Within PBEsol+DMFT, LaPdGeO [P4/nmm] is found to have a largest long-lived d-shell local moment in the paramagnetic state of 0.000 μ_B, a maximum short-time (τ = 0) d-shell moment of 0.749 μ_B and a quasiparticle mass enhancement of 1.010.
W₂MoC₃ [Cm] was studied in PBEsol+DMFT, where its largest long-lived d-shell local moment in the paramagnetic state equals 0.000 μ_B, its maximum short-time (τ = 0) d-shell moment equals 1.700 μ_B and its quasiparticle mass enhancement equals 1.020.
cubic BaFeO₃ [Pm3̄m] (at 3 GPa) was studied in PBEsol+DMFT, where its largest long-lived d-shell local moment in the paramagnetic state equals 3.785 μ_B and its maximum short-time (τ = 0) d-shell moment equals 3.944 μ_B.
Within PBEsol+DMFT, NbLiCu₄ [F4̄3m] is found to have a largest long-lived d-shell local moment in the paramagnetic state of 0.441 μ_B, a maximum short-time (τ = 0) d-shell moment of 1.926 μ_B and a quasiparticle mass enhancement of 1.175.
YMnSi [P4/nmm] was studied in PBEsol+DMFT, where its largest long-lived d-shell local moment in the paramagnetic state equals 2.237 μ_B and its maximum short-time (τ = 0) d-shell moment equals 2.804 μ_B.
Within PBEsol+DMFT, Hf2NbSi [P4/mmm] (on the lattice of Hf2NbGa) is found to have a largest long-lived d-shell local moment in the paramagnetic state of 0.135 μ_B, a maximum short-time (τ = 0) d-shell moment of 1.726 μ_B and a quasiparticle mass enhancement of 1.054.
Within PBEsol+DMFT, Ru₂IrNi₂Al₅ [P4mm] (-3% uniaxial strain along [100]) is found to have a largest long-lived d-shell local moment in the paramagnetic state of 0.105 μ_B, a maximum short-time (τ = 0) d-shell moment of 1.368 μ_B and a quasiparticle mass enhancement of 1.150.
Within PBEsol+DMFT, Ca₂Mn₄PbGe₃ [Amm2] is found to have a largest long-lived d-shell local moment in the paramagnetic state of 2.496 μ_B and a maximum short-time (τ = 0) d-shell moment of 2.962 μ_B.
Within PBEsol+DMFT, FeNi₂Te₄ [C2/m] (at 5 GPa) is found to have a largest long-lived d-shell local moment in the paramagnetic state of 0.492 μ_B, a maximum short-time (τ = 0) d-shell moment of 1.720 μ_B and a quasiparticle mass enhancement of 1.389.
MoCu₃ [Pmmn] was studied in PBEsol+DMFT, where its largest long-lived d-shell local moment in the paramagnetic state equals 0.566 μ_B, its maximum short-time (τ = 0) d-shell moment equals 1.937 μ_B and its quasiparticle mass enhancement equals 1.343.
Ag₂TiCrS₄ [P2/m] was studied in PBEsol+DMFT, where its largest long-lived d-shell local moment in the paramagnetic state equals 3.002 μ_B and its maximum short-time (τ = 0) d-shell moment equals 3.255 μ_B.
Mn2Fe4Al3In3 [I4/mmm] was studied in PBEsol+DMFT, where its largest long-lived d-shell local moment in the paramagnetic state equals 3.059 μ_B and its maximum short-time (τ = 0) d-shell moment equals 3.313 μ_B.
MoSi2-type Ti₂Pd [I4/mmm] was studied in PBEsol+DMFT, where its largest long-lived d-shell local moment in the paramagnetic state equals 0.112 μ_B, its maximum short-time (τ = 0) d-shell moment equals 1.665 μ_B and its quasiparticle mass enhancement equals 1.175.
Within PBEsol+DMFT, V₈Pd [I4/mmm] (at 4.5 GPa) is found to have a largest long-lived d-shell local moment in the paramagnetic state of 0.215 μ_B, a maximum short-time (τ = 0) d-shell moment of 1.912 μ_B and a quasiparticle mass enhancement of 1.284.
Within PBEsol+DMFT, LiFeHf2O6 [R3] (on the lattice of LiFeTi2O6) is found to have a largest long-lived d-shell local moment in the paramagnetic state of 4.652 μ_B and a maximum short-time (τ = 0) d-shell moment of 4.685 μ_B.
NaCrTiS₄ [Cm] (at 5 GPa) was studied in PBEsol+DMFT, where its largest long-lived d-shell local moment in the paramagnetic state equals 2.989 μ_B and its maximum short-time (τ = 0) d-shell moment equals 3.232 μ_B.